1. WNi4 (space group I4/m), (101) surface, 9.0 Å film: r²SCAN+rVV10 electron work function 4.85 eV
2. CrPd3Cu3, (0001) film, ~11 Å thick, indexed on the ordered crystal's axes, outermost Cr replaced by V: HSE06 electron work function 4.58 eV
3. SrPdZnGe2(100) surface (space group I-4m2), 4.3 Å thin film: r²SCAN+SOC electron work function 3.26 eV
4. Ni5GeAs (space group P4/mmm), neutral Ge vacancy, 28-atom cell, from the pure elements: MACE-MPA-0 (machine-learned potential) formation energy 3.12 eV
5. Ga2Te5 (space group C2/m), neutral Te on the Ga site, 35-atom simulation cell, Te-rich chemical potentials: r²SCAN+D3(BJ)-ATM formation energy 1.12 eV
6. ordered Zr0.25Ti0.75Pd3 (space group P-3m1): r²SCAN+SOC DOS within ~0.4 eV of EF 0.443 states/eV per atom, alloy formation enthalpy from the P63/mmc parent compounds TiPd3 and ZrPd3 7.780 meV per atom
7. CsRbAg2HfSe4 (space group P2), neutral vacancy on the Hf sublattice, 36-atom host supercell: DD-r²SCANH computed largest energy gap near the Fermi level 1.661 eV, net μ_spin per cell 2 Bohr magnetons, largest on-site spin moment 0.476 Bohr magnetons
8. GaAl5As4Sb2 (space group P2), Sn replacing Al (site 1 of 3), 1 of 10 replaced: PBEsol ΔE_sub 1.18 eV
9. Cs2TcBr4I2 (space group I4/mmm): r2SCAN V/N 36.9 Å³ per atom
10. Ca3Ru4Ge4 (space group I-43m), Si replacing Ge, 1 of 12 replaced: PET-OMat-S (machine-learned potential) ΔE_sub -0.42 eV
11. Ti2W (space group I4/mmm), neutral Ti on the W site, 27-atom simulation cell, Ti-rich chemical potentials: r2SCAN formation energy 0.01 eV
12. Hf2TiSe2Te4, Br replacing Te (next to 3 Hf) in a sheet, 1 of 12 replaced: r2SCAN unit-cell edge length a 3.846 Å, b-axis length 20.01 Å, distance between the outermost atomic planes 3.632 Å, average bond length at the dopant site (3 nearest neighbors) 2.846 Å, change in the in-plane area per atom -0.440 %
13. ordered In0.75Ga0.25P0.5Sb0.5(11-20) surface (space group R3m), 10.8 Å thin film: r²SCAN+D3(BJ)-ATM computed band gap 1.04 eV
14. ordered Ge0.9Si0.1 (space group I-4), neutral H at an interstitial site, 40-atom simulation cell, Si-rich chemical potentials: r2SCAN (remark: doubtful) formation energy 1.60 eV
15. Pd2Ag5(001) surface (space group C2/c), 11.0 Å thin film: r²SCAN+SOC (remark: doubtful) DOS within ~0.2 eV of EF 0.291 states/eV per atom
16. Ag2RhBr6 (space group P-31m), sheet, 1 layer thick: HSE06+D3(BJ) computed band gap 0.00 eV